DFT results

## amorphous ternary oxide containing indium and gallium in a mole ratio of 3 to 1, In atom (neighbours O at 2.09, 2.13, 2.16, 2.17 and 2.35 Å; H at 1.90 Å; nearest metal In at 3.05 Å; 1.9 Å from the defect) at interstitial H (charge -1; as H on metal; nearest metals In at 1.9 Å, In at 2.0 Å, In at 3.2 Å, In at 3.4 Å and In at 3.5 Å)
r²SCAN ΔSCF results
remark: not checked against measurements; a learned potential made the glass; usually not the lowest form at this charge; without the cell's charged background, about 0.2 eV higher per unit of positive charge
XPS chemical shift ΔE_b of the In 3d level relative to its mean in the defect-free film: -0.34 eV

## amorphous InGaZnO4, In atom (with a share of the trapped electrons; neighbours O at 2.06, 2.33, 2.33 and 2.45 Å; nearest metal Zn at 2.68 Å; 4.58 Å from the defect) at interstitial H (charge -1; as a hydroxyl; nearest metals Zn at 2.1 Å, Ga at 2.4 Å, In at 2.5 Å, Zn at 2.6 Å and Zn at 2.7 Å)
LAK ΔSCF on r²SCAN geometries results
remark: not checked against measurements; a learned potential made the glass; metals trap two of the electrons, and in HSE06 such forms are almost never as stable as charge +1; includes a lasting rearrangement of the glass; without the cell's charged background, about 0.2 eV higher per unit of positive charge
XPS chemical shift ΔE_b of the In 3d level relative to its mean in the defect-free film: -0.43 eV

## amorphous In-Ga-Zn oxide (In:Ga:Zn = 10:1:1), In atom (with a share of the trapped electrons; neighbours O at 2.10, 2.11, 2.16 and 2.29 Å; nearest metal In at 3.20 Å; 2.28 Å from the defect) at an O vacancy (charge 0; the missing O was bonded to 3 In; nearest metals In at 1.8 Å, In at 2.3 Å, In at 2.3 Å, In at 3.1 Å and In at 3.6 Å)
r²SCAN ΔSCF results
remark: not checked against measurements; a learned potential made the glass; it may ionize in a larger cell
XPS chemical shift ΔE_b of the In 3d level relative to its mean in the defect-free film: -0.25 eV

## amorphous InGaZnO_x (In/Ga/Zn molar ratio 5/1/3), In atom (neighbours O at 2.14, 2.20, 2.21, 2.29 and 2.34 Å; H at 1.81 Å; nearest metal Zn at 2.96 Å; 1.81 Å from the defect) at interstitial H (charge -1; as H on metal; nearest metals In at 1.8 Å, In at 2.3 Å, In at 2.4 Å, Zn at 2.7 Å and In at 3.4 Å)
HSE06 ΔSCF on r²SCAN geometries results
remark: not checked against measurements; a learned potential made the glass; usually not the lowest form at this charge; includes a lasting rearrangement of the glass; without the cell's charged background, about 0.2 eV higher per unit of positive charge
XPS chemical shift ΔE_b of the In 3d level relative to its mean in the defect-free film: -0.09 eV

## amorphous InGaZnO_x (In/Ga/Zn molar ratio 3/1/1), In atom (with a share of the trapped electrons; neighbours O at 2.15 and 2.18 Å; nearest metal Zn at 2.85 Å; 1.23 Å from the defect) at an O vacancy (charge 0; the missing O was bonded to 1 In and 3 Zn; nearest metals In at 1.2 Å, Zn at 2.0 Å, Zn at 2.4 Å, Zn at 2.8 Å and Zn at 3.3 Å)
r²SCAN ΔSCF results
remark: not checked against measurements; a learned potential made the glass
XPS chemical shift ΔE_b of the In 3d level relative to its mean in the defect-free film: 0.05 eV

## amorphous InGaZnO_x (In/Ga/Zn molar ratio 3/1/2), In atom (with a share of the trapped electrons; neighbours O at 2.15, 2.27, 2.36 and 2.39 Å; nearest metal Zn at 2.91 Å; 2.65 Å from the defect) at interstitial H (charge -1; as a hydroxyl; nearest metals Zn at 2.3 Å, Zn at 2.5 Å, In at 2.6 Å, In at 2.6 Å and In at 2.9 Å)
HSE06 ΔSCF on r²SCAN geometries results
remark: not checked against measurements; a learned potential made the glass; it may ionize in a larger cell; metals trap two of the electrons, and in HSE06 such forms are almost never as stable as charge +1; without the cell's charged background, about 0.2 eV higher per unit of positive charge
XPS chemical shift ΔE_b of the In 3d level relative to its mean in the defect-free film: -0.40 eV

## amorphous In-Ga oxide (In:Ga = 1:2), In atom (with a share of the trapped electrons; neighbours O at 2.02, 2.08 and 2.51 Å; nearest metal In at 2.72 Å; 2.62 Å from the defect) at an O vacancy holding one H (charge -1; as H on metal; the missing O was bonded to 2 In and 2 Ga; nearest metals Ga at 1.9 Å, Ga at 2.4 Å, In at 2.5 Å, In at 2.6 Å and In at 2.7 Å)
LAK ΔSCF on r²SCAN geometries results
remark: not checked against measurements; a learned potential made the glass; metals trap two of the electrons, and in HSE06 such forms are almost never as stable as charge +1; without the cell's charged background, about 0.2 eV higher per unit of positive charge
XPS chemical shift ΔE_b of the In 3d level relative to its mean in the defect-free film: -0.26 eV

## amorphous InGaZnO_x (In/Ga/Zn molar ratio 4/2/3), In atom (with a share of the trapped electrons; neighbours O at 2.04, 2.13, 2.21 and 2.25 Å; nearest metal In at 2.81 Å; 2.24 Å from the defect) at an O vacancy (charge 0; the missing O was bonded to 4 In; nearest metals In at 2.2 Å, In at 2.2 Å, In at 2.4 Å, In at 2.4 Å and In at 3.1 Å)
LAK ΔSCF on r²SCAN geometries results
remark: not checked against measurements; a learned potential made the glass
XPS chemical shift ΔE_b of the In 3d level relative to its mean in the defect-free film: -0.34 eV